Computed values

1. a free-standing (001) film of 6 cation layers cut from tetragonal (P42/nmc) Hf0.5Zr0.5O2, indexed on a 3.6 × 3.6 × 5.2 Å cell, Hf and Zr in alternate planes, with 2 HF taken up on each face per 26 Å² cell: PBEsol on r2SCAN+rVV10 geometries (remark: not checked against measurements; the bare film is only metastable; it may have no barrier to the lower form; only metastable) energy of adsorption on the initially bare film, per HF (negative when energetically favoured) -1.557 eV
2. polar o-phase (Pca21) ZrO2 (101) film with 8 layers of metal ions and vacuum on both sides, polar axis c, 1×2 cell, with 3 × (F⁻ added on the positive face and O replaced by F on the negative face) per 74 Å² cell: one-shot HSE06 on r2SCAN+rVV10 orbitals and geometries (remark: not checked against measurements; includes the effect of the field from its faces' net charge; the bare film is only metastable) energy of reaction of HF with the clean slab to give surface charges and H2O, per charge pair (negative if downhill) -3.229 eV
3. a free-standing (100) film of 6 cation layers cut from polar orthorhombic (Pca21) HfO2, polar axis c, with 3 H2O taken up on each face per 25 Å² cell: one-shot HSE06 on r2SCAN+rVV10 orbitals and geometries (remark: the same calculation in r2SCAN+rVV10 missed its lab check; the bare film is only metastable) energy of adsorption on the initially bare film, per H2O (negative when energetically favoured) -0.976 eV